According to hybrid DFT (HSE06), CsAgTe2 (C2/m, #12) has a theoretical electronic band gap of 0.83 eV.

According to DFT (r2SCAN), Zr4Nb2Ge3C3 (C2/c, #15) has a cell volume per atom of 15.7 Å³ per atom.

At the hybrid DFT (HSE06) level, Tl2Mn3S6 (C2/m) shows a theoretical band gap in one spin channel of 2.00 eV.

At the DFT (r2SCAN) level, CaScSn (P4/nmm, #129) shows a logarithmic volume derivative of the magnetic moment of 0.17 and a bulk modulus of elasticity of 46.5 GPa.

According to DFT (r2SCAN), BaEuCl2F2 (P4mm, #99) has an electron density-of-states effective mass of 0.40 m₀, a CB effective density of states at room temperature of 6.4e+18 cm^-3, a ΔE to next CB (same spin) of 0.71 eV, a separation between the spin-up and spin-down conduction band minima of 0.09 eV, a hole density-of-states effective mass of 32 m₀ and a 300 K effective density of valence-band states N_V of 4.4e+21 cm^-3.

According to DFT (r2SCAN), Mg2Rh4In2B (I4/mmm, #139) has a Rh–B nearest-neighbor distance of 2.02 angstrom, a Mg–B nearest-neighbor distance of 2.28 angstrom and a Rh–In nearest-neighbor distance of 2.85 angstrom.

At the r2SCAN+rVV10 shifted to the HSE06 gap level, Cs2SnICl3 (I4mm, #107) shows a n(E ⊥ c) at 589 nm of 2.66 and a n_c(589 nm) of 2.00.

At the r2SCAN+rVV10 level, InF4 (C2/m, #12) shows a ΔE_hull of 114 meV per atom, an atomisation energy per atom of 3.42 eV atom⁻¹ and a crystallographic density D_x of 4.06 g/cm3.

According to r2SCAN+rVV10, Dy(IO3)3·2H2O (P-1, #2) has a stiffness coefficient c11 of 99.1 GPa, a stiffness coefficient c12 of 18.1 GPa, a stiffness coefficient c13 of 22.5 GPa, a stiffness coefficient c22 of 44.7 GPa, a stiffness coefficient c23 of 11.9 GPa and a stiffness coefficient c33 of 73.4 GPa.

At the DFT (r2SCAN) level, FrGaO2 (Ima2, #46) shows an energy separation between the two highest valence bands of 0.00 eV.

According to DFT (r2SCAN), YMgAgAu (F-43m) has a bare Drude plasma energy of 5.75 eV, a lowest volume plasmon energy E_p of 11.54 eV, a Q_LSP (−ε′/ε″) at 633 nm of 1.7, a solar absorptivity of the opaque material of 30 %, a T_lum (film thickness 10 nm) of 59 % and an average imaginary part of the interband relative permittivity (800–2500 nm) of 29.

According to r2SCAN+U, Cs2Co2PaO6 (P2_1/m, #11) has an effective mass of holes in the b direction of 1.5 m₀.

At the DFT (r2SCAN) level, Sc2CH2 (P-3m1, #164) shows an E_form of -0.74 eV atom⁻¹.

According to GW (G₀W₀@HSE06), Y5Mo2O12 (C2, #5) has a theoretical electronic band gap of 1.87 eV.

At the DFT (r2SCAN) level, Ti2PdSb (P4/mmm, #123) shows a Bader volume averaged over Ti sites of 12.0 Å^3, a Bader volume averaged over Pd sites of 21.1 Å^3 and a Bader volume averaged over Sb sites of 23.9 Å^3.

At the r2SCAN+rVV10 level, Ba2AuBi2 (C2/m) shows a Fermi-level density of states g(E_F) in the presence of SOC of 0.08 per eV per atom.